Calculated properties

Mg4AuCu2Al in C2/m, monoclinic, +2.25% shear strain between [100] and [010] by r²SCAN => calculated band gap 0.00 eV
HfOSe in P4/nmm, -1.5% biaxial strain in the (110) plane by DD-r²SCANH => calculated band gap 1.61 eV